DFT (r2SCAN) predicts that hexagonal Li2Au [P6/mmm] has a net magnetization of 0.00 Bohr magnetons per atom.
hybrid DFT (HSE06) gives rhombohedral Ag3BeTeI3 [R3m] a computed smallest valence-to-conduction band separation at the same k-point of 2.50 eV.
DFT (r2SCAN) predicts that orthorhombic Sr2La2Sb3 [Fdd2] has a net magnetization of 0.00 Bohr magnetons per atom.
DFT (r2SCAN) gives Rb3TlF6 [I4/mmm] a volumetric mass density of 4.22 g/cm³, an E_hull (compound itself excluded from the hull) of 103 meV/atom and a cohesive energy of 3.51 eV/atom.
Boltzmann equation in PET-MAD, on a structure that the potential relaxed and DFT didn't gives monoclinic Ba2As3P4I [P21/m] (temperature: 300) a relative coherence contribution to the lattice thermal conductivity at 300 K (BTE, machine-learned potential) of 13 %, a relative contribution of four-phonon processes to the scattering of heat-carrying modes at 300 K, from the Boltzmann transport equation with a machine-learned potential of 14 % and a Λ50 at 300 K (phonon BTE, MLIP) of 10.6 nm.
When LaPd2B2C (I4/mmm) is measured, the superconducting temperature is 1.8 K (LuNi2B2C type). isotropic Eliashberg theory in PBEsol predicts that tetragonal LaPd2B2C [I4/mmm] has an isotropic Migdal–Eliashberg critical temperature of 0.9 K.
strained cells' levels (r²SCAN, without spin-orbit coupling) gives orthorhombic GeP2 [Pbam] (temperature: 300, bands: hse06, carriers: holes, doping: 19) a DP constant for holes of 2.3 eV.
r²SCAN+rVV10 predicts that cubic BiSbO3 [F-43m] has a computed band-gap energy of 2.88 eV.
DFT (r2SCAN) predicts that VWP [Pnma] has a volumetric mass density of 11.15 g/cm³, an E_hull (compound itself excluded from the hull) of 134 meV/atom, a cohesive energy of 5.83 eV/atom and a Fermi-level density of states of 0.72 per eV per atom.
DFT (r2SCAN) gives orthorhombic LaB2C4 [Cmcm] a net magnetization of 0.00 Bohr magnetons per atom.
r²SCAN+rVV10 predicts that orthorhombic K2MoSe4 [Pnma] has a computed band-gap energy of 1.18 eV.
DD-r²SCANH with spin-orbit coupling predicts that trigonal Sr2GaHf2N5 [P3m1] has a computed band-gap energy of 1.66 eV.